Calculated properties

Within r2SCAN+rVV10 on rev-vdW-DF2 geometries, an ordered monolayer of the sulfonic acid C8H18O3S (R-SO3H → RSO3* + ½ H2, R = octyl) on bare Al(111) (4.84 molecules per nm², 1 per cell) (remark: not checked against measurements) is found to have a work function of the uncoated surface of 4.21 eV.